Simulation summary

Task: estimate the r2SCAN result for RuNbN2 (space group P3m1) (under 10 GPa pressure).
Answer: density of states within about 0.4 eV of the Fermi level 0.566 states/eV per atom

Q: What does PBEsol give for Ti2CN (space group P4/mmm) (under uniaxial strain of -1.6% in the [100] direction) (remark: without LO-TO splitting)?
A: The highest zone-center phonon frequency is 617 cm⁻¹.

Task: estimate the LDA result for TaSi (space group P63/mmc) (under 1.5 GPa pressure).
Answer: volume 19.8 Å³ per atom

Task: estimate the mBJ result for MgPb4S3Se2 (space group Cm) (+1.5% shear strain between [001] and [010]).
Answer: hole mass (harmonic mean over directions) 0.278 m_e

Experiment gives unstrained SrHfO3 (Pnma) a static permittivity of 19 (approximate value).
Task: estimate the PBEsol result for strontium hafnium oxide (SrHfO3) (space group Imma) (under uniaxial strain of -0.5% in the [100] direction).
Answer: static dielectric constant 31.2

When CuSe (P63/mmc) is measured, a = 3.94, c = 17.25 Å (covellite type (B18)) and the density is 5.99 g/cm³ (klockmannite (α)).
Task: estimate the r2SCAN result for klockmannite CuSe (space group P63/mmc).
Answer: lattice constant a 3.987 Å, lattice constant c 17.35 Å, density 5.946 g/cm³ and mean distance to the nearest neighbour 2.365 Å

Task: estimate the revTPSS result for CsCu2Cl3 (space group Cmcm).
Answer: mean electron effective mass 0.42 electron masses

Experimentally, unstrained SiO2 (β-cristobalite (high), Fd-3m) has a density of 2.2 g/cm³ (high-temperature phase).
Task: estimate the PBE result for SiO2 (space group Fd-3m) (-1% biaxial strain in the (110) plane).
Answer: density 1.944 g/cm³, mean distance to the nearest neighbour 1.608 Å, shortest distance from Si to its first shell of neighbours 1.606 Å, longest distance from Si to its first shell of neighbours 1.613 Å and strain normal to the (110) plane 0.869 %

Q: What does PBEsol give for Zr2CN (space group R-3m) (uniaxial ε_[11-20] = -2.25%, ε⊥ = 0)?
A: The density of states within about 0.2 eV of the Fermi level is 0.249 states/eV per atom, the mean Fermi velocity is 8.259 10⁵ m/s, the energy relative to the unstrained cell is 10.14 meV/atom and the uniaxial stress, positive in tension is -11.79 GPa.

Q: What does PBEsol give for W5Nb (space group Cmmm)?
A: The theoretical band gap is 0.00 eV.

Q: What does PBEsol give for InLiO (space group P4/mmm)?
A: The volume is 13.2 Å³ per atom.

Task: estimate the PBEsol result for Ru2PtAgAl (space group I4mm) (under uniaxial strain of +1.5% in the [110] direction).
Answer: volume 14.4 Å³ per atom